Simulation summary

silver gallium aluminum telluride (Ag<sub>2</sub>GaAlTe<sub>4</sub>) (I-4, tetragonal) by r2SCAN meta-GGA → ρ 5.56 g/cm^3, decomposition energy (negative if stable) 1 meV atom⁻¹, E<sub>coh</sub> 3.04 eV per atom
Rb3OI (Pm-3m) by r2SCAN+rVV10 → ρ 3.95 g/cm^3, E<sub>coh</sub> 2.75 eV per atom